DFT results

With r²SCAN, we obtain for LaRh3B [Pm-3m] an energy of formation of -0.7 eV per atom.
With rSCAN, we obtain for Y2GaAl [P4/mmm] an energy of formation of -0.6 eV per atom.
With vdW-DF-C09, we obtain for Zr3TaN4 [Pmm2] an energy of formation of -2.0 eV per atom.
Calculations on CaAlF6 [Fm-3m] with vdW-DF-cx yield an energy of formation of -3.2 eV per atom.
Calculations on InPdCu2Sn8 [I4/mmm] with r²SCAN yield an energy of formation of 0.0 eV per atom.
Calculations on Ag2HgGeS2Te2 [Fmm2, orthorhombic] with LAK (remark: doubtful: it includes the strain energy of another functional's geometry) yield an energy of formation of -0.2 eV per atom.
With optB88-vdW, we obtain for NbVN [P31m, trigonal] an energy of formation of -1.0 eV per atom.
Calculations on Cs2SiCl4Br2 [I4/mmm] with MS-PBEl yield an energy of formation of -1.5 eV per atom.
With vdW-DF3-opt1, we obtain for PbGe2Si2 [R3m, rhombohedral] (remark: doubtful: it includes the strain energy of another functional's geometry) an energy of formation of 0.2 eV per atom.
Calculations on Sc6LiCd2Ga3 [Immm] with PBEsol yield an energy of formation of -0.5 eV per atom.
Calculations on VCo2Zn [P4/mmm, tetragonal] with r²SCAN yield an energy of formation of 0.0 eV per atom.
Calculations on InGa3As2Sb2 [R3m, rhombohedral] with LDA yield an energy of formation of -0.2 eV per atom.
With PBEsol, we obtain for YLuH4 [P4/mmm, tetragonal] (1 + 1 superlattice) an energy of formation of -0.8 eV per atom.
Calculations on Pd2AgB [R3m] with r²SCAN+SOC (remark: doubtful: it includes the strain energy of another functional's geometry) yield an energy of formation of -0.1 eV per atom.
Calculations on Ba2Ca2BiTe2Br [I4/mmm] with HSE06 yield an energy of formation of -1.7 eV per atom.
With vdW-DF-cx, we obtain for RhIn2 [I4/mcm, tetragonal] an energy of formation of -0.3 eV per atom.